{"compound": "HfO2", "space_group": "Pca21", "system": "Sc on Hf's site next to a vacancy of O, charge +2, spin 1/2, on the O site with 3 Hf at a mean 2.10 Å, about C1 symmetry", "method": "PBEsol on HSE06 geometries", "remark": "the electron may be partly the host's own", "net spin on all the Hf atoms [electrons]": -0.03, "net spin on all the O atoms [electrons]": 1.04, "net spin on all the Sc atoms [electrons]": -0.01}